DFT results

Cu2ZnSnS4 (Pmn21), Se substituting for S (site 1 of 3), 1 in 16
functional: HSE06
remark: doubtful: it includes the strain energy of another functional's geometry
substitutional energy: 0.19 eV

Ta4Rh5In (P4/mmm), (110) surface, 4.1 Å film
functional: HSE12s
theoretical band-gap energy: 0.00 eV

Zn3Mg3S2Te4 (Cm, #8), neutral S vacancy (next to 1 Mg and 3 Zn), 36-site supercell
functional: LDA
theoretical widest gap in the density of states around EF: 1.406 eV
theoretical occupied-unoccupied gap: 1.406 eV

Sc3Pd2Al3Si (P-62m), (10-10) surface, 18.4 Å film
functional: BLYP
remark: doubtful: it includes the strain energy of another functional's geometry
surface energy γ: 1.06 J/m²

ZnSn2CdO4 (Pm, #6), P incorporated on the O sublattice (next to 1 Cd and 3 Sn), substituted fraction x = 1/16
functional: HSE06+D3(BJ)
theoretical widest gap in the density of states around EF: 1.018 eV
theoretical occupied-unoccupied gap: 0.000 eV

V3Mo (Immm), (100) surface, 9.0 Å film
functional: WC
D(E) averaged from about 0.2 eV below to about 0.2 eV above EF: 1.473 states/eV per atom

Ca7Ba2Se3Te6 (Cm, #8)
functional: LDA
formation enthalpy: -1.81 eV per atom

Ti2IrRh9 (P4/mmm), neutral Rh vacancy (site 2 of 4), 48-atom cell
functional: PBEsol
D(E) averaged from about 0.4 eV below to about 0.4 eV above EF: 0.951 states/eV per atom